WFe2Ni (P4/mmm, no. 123), (001) plane strained biaxially by +0.8% by LDA (remark: doubtful) => ΔE vs. the undeformed cell 1.693 meV per atom, ⟨σ∥⟩ (tension positive) 3.041 GPa
SnSiGeO6 (P1, no. 1), (010) plane strained biaxially by +0.8% by r²SCAN => ΔE vs. the undeformed cell 0.155 meV per atom, ⟨σ∥⟩ (tension positive) 0.432 GPa